DFT results

PBEsol ΔSCF on r²SCAN+rVV10 geometries gives a Sn atom (in C8H26N4Sn; bonded to 4 N, and to O of the surface) of reacted Sn(NMe2)4 (turned into C8H26N4Sn (with H2 from the slab, on O)) on α-quartz SiO2(0001) with a geminal silanol surface concentration of 9.7 × 10¹⁴ cm⁻² (surface concentration Γ = 0.70 nm⁻²) (remark: not checked against measurements; other products may be lower) a core-level Sn 3d5/2 binding-energy shift (relative to Sn bonded to 4 N in gaseous Sn(NMe2)4) of 1.38 eV.
PBEsol ΔSCF on r²SCAN+rVV10 geometries gives a Sn atom (bonded to 4 N, and to 2 Ir of the surface) of intact adsorbed Sn(NMe2)4 on bare (111)-oriented iridium surface (surface concentration Γ = 0.98 nm⁻²) (remark: not checked against measurements; partly dissociated, with a bond stretched by over 18%; at best metastable, as a reacted form is lower) a core-level Sn 3d5/2 binding-energy shift (relative to Sn bonded to 4 N in gaseous Sn(NMe2)4, after adding the adsorbate-free surface's work function) of -0.70 eV.
r²SCAN ΔSCF on r²SCAN+rVV10 geometries gives a Sn atom (bonded to 4 N, and to O of the surface) of intact adsorbed Sn(NMe2)4 on amorphous InGaZnO4 with a surface OH density of 6.9 nm⁻² (surface concentration Γ = 0.86 nm⁻²) (remark: not checked against measurements; one small patch, and a learned potential made the glass; the surface is metastable, as it has a lower form; at best metastable, as a reacted form is lower) a core-level Sn 3d5/2 binding-energy shift (relative to Sn bonded to 4 N in gaseous Sn(NMe2)4) of 0.36 eV, an initial-state part of the Sn 3d5/2 shift (relative to Sn bonded to 4 N in gaseous Sn(NMe2)4) of 1.33 eV and a final-state (screening) part of the Sn 3d5/2 shift (relative to Sn bonded to 4 N in gaseous Sn(NMe2)4) of -0.97 eV.
PBEsol ΔSCF on r²SCAN+rVV10 geometries predicts that a Sn atom (bonded to 4 Cl, and to N of the surface) of intact adsorbed SnCl4 on β-Si3N4(0001) surface with 6.0 NH2 and 6.0 NH groups per nm² (surface concentration Γ = 0.67 nm⁻²) (remark: not checked against measurements; less sure, as electrons probably drifted into a level that the hole pulls down) has a core-level Sn 3d5/2 binding-energy shift (relative to Sn bonded to 4 Cl in gaseous SnCl4) of -3.23 eV.